Calculated properties

r2SCAN gives Cu at the Σ11 (332)[11̄0] STGB in bcc Mo (area per solute atom of 0.93 nm²) (remark: this method missed its lab check) an E_seg at the most favorable segregation site, relative to a substitutional site in bulk Mo (negative if bound) of -1.10 eV.